Crystal	Symmetry	Case	Method	Remark	Result
α-cristobalite SiO2(101) with 4.9 single silanols per nm²	-	reaction O-Si(OEt)3* + OH → O-Si(OEt)2(OCHMe)* + H2O (hydrogen abstraction by a radical; following O-H* + Si(OEt)4 → O-Si(OEt)3* + EtOH; the grafted Si is bonded to one O of the surface), 1.63 nm² cell	HSE06-D3(BJ)//r²SCAN+rVV10 with a ωB97M-V cluster correction	not checked against measurements; no saddle was found	effective barrier with desorption included (largest climb from any state to a later one along the reaction path) 0.64 eV
dissociation of adsorbed CF4 into adsorbed CF3 and F on Rh(100)	-	-	optB88-vdW//rev-vdW-DF2	not checked against measurements	ΔE_rxn (species adsorbed separately) -0.52 eV
the reaction SiH2Cl2* → SiH2Cl* + Cl* on Si-terminated C54-TiSi2(111) precovered with 4.4 CH3CH(CH3)O per nm²	-	1.36 nm² cell	harmonic transition-state theory on RPBE//rev-vdW-DF2	the surface itself rearranges; the layer rearranges into a lower form than its reference; an adsorbed state may be short-lived; the layer has a lower arrangement that the search missed; counts from the reactant's rearranged layer; the top may be too high, as its layer is in a higher form than the reactant's; the search may have missed a lower arrangement of the layer; getting through the layer probably has a higher barrier; the reactant is unbound in this method, so this means little	log10 of the forward rate coefficient in s⁻¹ at 200 °C -13.7; log10 of the forward rate coefficient in s⁻¹ at 300 °C -9.6; log10 of the forward rate coefficient in s⁻¹ at 400 °C -6.6
wurtzite BeO	-	F-vacancy pair (FO–VO), most stable configuration of each charge state	HSE06 hybrid DFT	not checked against measurements	formation enthalpy change ΔHf of the defect (q = +1, EF = E_VBM) at -1.5% hydrostatic volumetric strain 0 meV; formation enthalpy change ΔHf of the defect (q = +1, EF = E_VBM) at +1.5% hydrostatic volumetric strain -9 meV; strain-induced shift in formation energy under -2% in-plane biaxial strain on (001), q = +1, EF = E_VBM -50 meV; strain-induced shift in formation energy under +2% in-plane biaxial strain on (001), q = +1, EF = E_VBM 74 meV; E_form(ε = -1%) − E_form(ε = 0), uniaxial σ ∥ [100], q = +1, EF = EV, lowest-energy orientation -14 meV; E_form(ε = +1%) − E_form(ε = 0), uniaxial σ ∥ [100], q = +1, EF = EV, lowest-energy orientation 13 meV
amorphous In-Ga-O with In:Ga = 3:1	-	O atom (bonded to 3 In and 1 Ga; 3.43 Å from the defect) at an O vacancy holding one H (charge -1; as H on metal; the missing O was bonded to 3 In and 1 Ga; nearest metals In at 1.9 Å, In at 2.0 Å, Ga at 2.1 Å, In at 2.7 Å and Ga at 3.7 Å)	r2SCAN meta-GGA	such values missed their lab check; a learned potential made the glass; it may ionize in a larger cell; metals trap two of the electrons, and in HSE06 such forms are almost never as stable as charge +1	¹⁷O quadrupolar coupling constant C_Q 1.65 MHz; electric-field-gradient (EFG) asymmetry η 0.78
isolated Ga adatom on single-layer MoSe2	-	-	r²SCAN+rVV10	may depend on the cell and k-mesh	d(ad–Se), shortest, most stable site 2.72 Å; Δz from the clean surface's topmost atom, at the most stable binding site 1.93 Å; Bader charge at the lowest-energy site 0.58 e; abs(ms) of the adatom from Hirshfeld partitioning, lowest-energy adsorption site 0.04 μ_B
aqueous Sn–N bond scission via acid hydrolysis with H3O⁺ in a Sn(OH)3-NHSn(OH)3 cluster representing the oxidized surface of tin nitride	-	1 M etchant, +3 explicit H2O, hydrolytic cleavage	PBE0-D3(BJ)/SMD//B3LYP-D4	this method missed its lab check; the change with temperature is unreliable; rough, as its top isn't a saddle; the metal has fewer neighbors than in many solids, so may react far more easily than its film; the metal may hold too few waters; ωB97M-V's barriers on metals are below measured ones; forms with a further bridge, which can be much lower, were left out	log10 of the pseudo-first-order Eyring rate constant per bond in s⁻¹ at 80 °C and 1 mol/L etchant 4.2; log10 of the pseudo-first-order Eyring rate constant per bond in s⁻¹ at 160 °C and 1 mol/L etchant 5.6
a P vacancy near the interface of Al2O3 on In-terminated InP(001)	-	1.9 Å into the InP from interface 2, the lower cation-terminated (001) face of InP against Al2O3, at a site bonded to 4 In	r2SCAN meta-GGA	one site in one model; includes a wider rearrangement of the stack; the same calculation in HSE06 missed its lab check	defect effective U parameter centered on charge state -1 -0.25 eV
reaction InF3(g) + SiHCl3(g) → In(SiCl3)F2(g) + HF(g)	-	-	PBE0-D3(BJ)//ωB97X-D3(BJ)	not checked against measurements	enthalpy of activation at 298 K (singlet pathway, from separated reactants) 69.4 kJ/mol
In2O3(111) (bixbyite, hydroxylated, 3.4 bridging OH per nm²)	-	reaction O-InMe2* + N2O → O-InMe(OMe)* + N2 (oxidant's insertion; following O-H* + InMe3 → O-InMe2* + CH4; the grafted In is bonded to one O and one OH of the surface), calculated in a cell of 1.78 square nanometers	r²SCAN+rVV10	-	calculated energy gap of the reacted thin slab including surface states once any gaseous product has left 1.71 eV
As1 B1	F-43m	cleavage on the (111) plane, interlayer spacing 2.07 Å at the cut, B termination on one face and As on the other	r2SCAN meta-GGA	-	traction at a rigid opening displacement of 0.15 Å 19.0 GPa; traction at a rigid opening displacement of 0.3 Å 28.0 GPa; traction at a rigid opening displacement of 0.45 Å 31.3 GPa; traction at a rigid opening displacement of 0.54 Å 31.8 GPa; traction at a rigid opening displacement of 0.6 Å 31.6 GPa; traction at a rigid opening displacement of 0.8 Å 29.7 GPa
α-Al2O3	R-3c	C on O's site next to Mg on Al's site, charge -1, spin 1, about C1 symmetry, nucleus: Al with 5 O at 1.85 to 1.99 Å and 1 C at 2.07 Å, 2.07 Å from the atom with the most spin	HSE06 hybrid DFT	-	²⁷Al quadrupolar coupling constant -3.66 MHz; EFG asymmetry (Vxx − Vyy)/Vzz 0.62; Voronoi spin population of the atom 0.063 electrons; s-orbital spin population in the atom's PAW sphere 0.009 electrons; net p-electron spin within the atom's projector augmented-wave sphere 0.021 electrons; d-orbital spin population in the atom's PAW sphere 0.014 electrons
GaAs	F-43m	Mg on Ga's site at the As core of the Frank partial of vacancy type, Burgers vector 1/3⟨111⟩, line along ⟨110⟩, fault plane (111), lowest core structure found, one defect per 16.0 Å of line	r2SCAN meta-GGA	not checked against measurements; includes the potential of a charged line, which depends on the cell	charge transition level ε(+1/-1) at the dislocation core, relative to the bulk VBM 0.42 eV
adsorbate-free TiN(100)	-	ordered monolayer of the thiol C11H22S (R-SH → RS* + ½ H2, R = undec-10-enyl), surface density 4.48 molecules per nm², 2 in each cell	rev-vdW-DF2	not checked against measurements	grafting energy per molecule from the vapour onto the ungrafted surface (favourable when negative) -1.98 eV; SAM formation energy per area vs the unfunctionalized surface and gas-phase precursor (favorable when negative) -8.9 eV/nm²; bare-surface work function Φ0 3.19 eV
gas-phase oxidative addition Rh(EtCp)(CO) + CH3CH2I → Rh(C2H5)(EtCp)I(CO)	-	-	transition-state theory with Eckart tunneling on ωB97M-V//ωB97X-D3(BJ)	this method missed its lab check on rates; overstated, as the saddle lies below the reactants; may be far slower at low pressure; backside and radical paths weren't searched	log₁₀[k∞(100 °C)/(cm³ molec⁻¹ s⁻¹)] -14.6; log₁₀[k∞(200 °C)/(cm³ molec⁻¹ s⁻¹)] -14.8; log₁₀[k∞(300 °C)/(cm³ molec⁻¹ s⁻¹)] -15.0; log₁₀[k∞(400 °C)/(cm³ molec⁻¹ s⁻¹)] -15.1
otherwise clean GaP(110)	-	reaction SiH3* → SiH2* + H* (decomposition of an adsorbed fragment; the group's H moves to a surface Ga atom that is two bonds from its site, and its Si atom bonds to a surface P atom that is three or more bonds from its site) at two bonded surface atoms (Ga-SiH3 and P-H), calculated in a cell of 1.25 square nanometers	HSE06-D3(BJ)//r²SCAN+rVV10	its k-points omit Γ, so the gap may be too wide	calculated band gap of the thin slab before the reaction step (surface states included) 2.39 eV; highest occupied orbital energy E_HOMO of the unreacted slab (vacuum level at zero) -6.05 eV; slab LUMO energy relative to vacuum before the reaction step -3.65 eV; calculated E_LUMO − E_HOMO of the thin slab in the TS configuration (surface states counted) 2.33 eV; calculated E_gap (thin slab, incl. surface states, products adsorbed) 2.37 eV
wurtzite GaN	P63mc	Si on Ga's site next to a vacancy of Ga, charge 0, C1 symmetry, local vibrational mode: the 3rd highest of 7, mainly a stretch of N-Si	r2SCAN meta-GGA	the ground state's spin is unsure; may lie within the host's longitudinal optical band	normalized kinetic energy distribution (KED) weight in the mode for a neighboring N atom 1.80 Å away from the defect's Si 0.40; mode kinetic energy fraction on the defect Si 0.15; fraction of the mode's kinetic energy on a nearby N atom 0.15
reaction Ru(chd)(CO)3* → Ru(cyclo[CH2CHCHCHCHCH])(CO)3* + H* on Al-terminated RuAl(100) precovered with 1.9 CH3CH(CH2)CH3 per nm²	-	1.61 nm² cell, chd: 1,3-cyclohexadiene	harmonic transition-state theory on optB88-vdW//rev-vdW-DF2	the same calculation in rev-vdW-DF2 missed its lab check on clean surfaces' barriers; any barrier to entering the layer is left out; may be too fast, as any rise to the separated fragments isn't counted	log10 of the reactive uptake coefficient at 300 °C, excluding site blocking by the layer -0.5
V_Al near the interface of coherently strained Al0.5Ga0.5N on GaN(0001)	-	3.5 Å into the Al0.5Ga0.5N from interface 2, the N-face (000-1) of GaN against Al0.5Ga0.5N, site bonded to 4 N	HSE06 hybrid DFT	one site in one model; this method missed its lab check	vertical charge transition level above the GaN VBM (charge -2 → -3) 2.78 eV; Franck-Condon shift in the final state of the -2 → -3 charge transition 0.72 eV; vertical charge transition level above the GaN VBM (charge -3 → -2) 1.48 eV; Franck-Condon shift in the final state of the -3 → -2 charge transition 0.58 eV; 1D configuration coordinate offset ΔQ, charge states -2/-3 1.6 amu^½ Å
amorphous oxide with a metal composition of In:Ga:Zn = 3:2:1	-	Ga atom (bonded to 5 O; 3.32 Å from the defect) at an O vacancy (charge +2; the missing O was bonded to 1 In, 1 Ga and 1 Zn; nearest metals Ga at 2.1 Å, Zn at 2.1 Å, In at 2.2 Å, Ga at 3.1 Å and Ga at 3.3 Å)	HSE06 on r²SCAN geometries	such values missed their lab check; a learned potential made the glass	gallium-71 quadrupolar coupling C_Q -23.8 MHz
Al8 As7 Sb1	F-43m	Cl dopant on an As site (ClAs), ordered alloy, 24g, 4 Al first neighbours averaging 2.47 Å, elemental-reservoir limit with zero chemical potential offsets	HSE06 hybrid DFT	not checked against measurements	defect formation energy with EF halfway between the VBM and CBM 1.00 eV; defect charge state q (EF at midgap) 2 e; E_form at the VBM (q = +2) -0.66 eV; E_form at the VBM (q = 0) 1.17 eV
3C-SiC	-	Al-C pair (AlSi–CSi), 3C polytype, charge 0, spin 1/2, about Cs symmetry, nucleus: C with 3 Si at 1.85 to 1.87 Å and 1 Al at 1.95 Å, 3.27 Å from the atom with the most spin, mean of 2 alike	r²SCAN on HSE06 geometries	-	Voronoi spin population of the atom 0.053 electrons
O vacancy next to 2 substitutional N on 2 neighboring O sites, near the interface of amorphous ZrO2 on amorphous Al2O3	-	at a depth of 0.1 Å in amorphous Al2O3 from interface 1	HSE06 hybrid DFT	one site in one model; involves a charge at which two N have bonded as N2 or its anion; this method missed its lab check	isotropic part of the 14N hyperfine tensor at the atom with the largest spin, charge state +5 14.6 MHz
monoclinic HfO2	-	Ca-Zr pair (CaHf–ZrHf), charge -1, spin 1/2, about C1 symmetry, nucleus: Hf with 7 O at 2.03 to 2.34 Å, 2.04 Å from the atom with the most spin	HSE06 hybrid DFT	this charge is never the stable one; the isotropic part lacks core polarization	principal component of A(¹⁷⁷Hf) with the smallest absolute value -24.6 MHz; ¹⁷⁷Hf HFC principal value Aii (second largest in magnitude) -26.3 MHz; hafnium-177 hyperfine interaction tensor eigenvalue farthest from zero -28.6 MHz
NH3-promoted aqueous hydrolysis of the Si-Si bond of Si(SiH3)2(OH)-SiH3 (Si cluster model)	-	3 additional explicit water molecules, 1 M etchant, direct pathway without adduct formation	LC-ωPBE-D3(BJ)/SMD//B3LYP-D4	this method missed its lab check	ΔG‡ at 25 °C (maximum rise in G from the reactants or any prior minimum) 68.7 kJ/mol; log10 of the pseudo-first-order Eyring rate constant per bond in s⁻¹ at 25 °C and 1 mol/L etchant 0.8
Bi_Cu at the fcc Cu Σ9 (221)[1-10] symmetric tilt grain boundary	-	1 Bi/(0.39 nm² GB), tension ⊥ GB, T = 0 K, fixed lateral cell, 80-site bicrystal, min. width 5.1 Å, GB–GB distance 12 Å, ε vs. clean bicrystal length, tension > 0	GGA-PBEsol	not fully relaxed	normal traction at 18.75% strain 10.4 GPa; normal traction at 19.5% strain 10.5 GPa; normal traction at 21% strain 9.9 GPa
substitutional Si on the Sn site in freestanding SnO monolayer	-	-	HSE06 hybrid DFT	the same atoms are lower as another defect; such sites, shapes and spins missed their lab check	total magnetic moment (spin only) in charge state 0 0.0 μ_B; nearest-neighbour Si–O distance in charge state 0 1.59 Å; Bader charge of the Si atom in charge state 0 3.28 e; total magnetic moment (spin only) in charge state -1 1 μ_B; nearest-neighbour Si–O distance in charge state -1 1.60 Å; Bader charge of the Si atom in charge state -1 3.29 e
gas-phase dissociation NbF4(NHtBu) → NbF3(NHtBu) + F	-	-	PBE0-D3(BJ)//ωB97X-D3(BJ)	not checked against measurements	0 K bond dissociation energy 5.10 eV
P-site-doped GaP (F-43m) with 3.9×10²⁰ C atoms per cm³ (1.56% of that sublattice)	-	neutral dopants in a periodic supercell, undoped r2SCAN lattice parameters, without SOC	LAK on r²SCAN geometries	not checked against measurements	Fermi energy below the valence band edge for jellium doping of the pure host to the same hole density 0.131 eV
hydroxylated (001) face of anatase-phase TiO2 bearing 4.7 terminal OH groups per square nanometer	-	O atom (in CH3O3S; bonded to S, and to Ti of the surface; one of 2 alike) of the adsorbed product of the step OH* + MeSO3H → O3SMe* + H2O, surface coverage 0.78 nm⁻²	r²SCAN ΔSCF on r²SCAN+rVV10 geometries	not checked against measurements; the real surface's full reconstruction is left out; the product may have lower forms	shift in oxygen 1s binding energy from that of oxygen bonded to sulfur in methanesulfonic acid vapor -0.60 eV; initial-state part of the O 1s shift (relative to O bonded to S in gaseous MeSO3H) 1.32 eV; final-state (screening) part of the O 1s shift (relative to O bonded to S in gaseous MeSO3H) -1.92 eV
alpha-quartz GeO2	P3_121	F-Hf pair (FO–HfGe), charge 0, spin 1/2, about C1 symmetry, nucleus: O with 2 Ge at 1.74 to 1.75 Å, 1.75 Å from the atom with the most spin	HSE06 hybrid DFT	this charge is never the stable one	¹⁷O isotropic hyperfine coupling constant -33.3 MHz; ¹⁷O dipolar hyperfine coupling T (A∥ = a_iso + 2T) -14.3 MHz; ¹⁷O nuclear quadrupole coupling e²Qq/h -7.56 MHz; EFG asymmetry (Vxx − Vyy)/Vzz 0.62; Voronoi spin population of the atom 0.080 electrons; s-orbital spin population in the atom's PAW sphere 0.004 electrons
Al	Fm-3m	P trapped at a vacancy, equilibrium vacancies, 1 bar PH3 + 1 bar H2, compound formation excluded	r2SCAN meta-GGA	not checked against measurements; beyond the dilute limit, so only a formal value	log10 of the phosphorus solubility (atoms per host atom) at 800 °C -0.2